DFT results

Crystal & Symmetry & Functional & Remark & Energy relative to the P4mm structure [meV/atom] \\
\hline
lead hafnate (PbHfO3) & I4/m & SevenNet-l3i5 (machine-learned potential) & - & 44.54 \\
AgIn & Pm-3m & PBEsol+D3(BJ) & doubtful: it includes the strain energy of another functional's geometry & 18.81 \\